Calculated properties

## Al2Cr2C3 (C2/m)
r2SCAN results
density of states within about 0.2 eV of the Fermi level: 0.486 states/eV per atom